LDA predicts that Al3CoRh2 in P4/mmm has a magnetic moment per atom of 0.00 μB per atom.
PET-OMat-S (machine-learned potential) gives Co2Cu3Pt3 in Pm a bulk elastic modulus of 185 GPa.
PBE gives HfMn6Ti4Zr5 in Amm2 a cell volume per atom of 16.8 A^3/atom.
r²SCAN predicts that In2N5Sc3 in R3m has a harmonic mean of the directional hole effective masses of 0.511 m_e.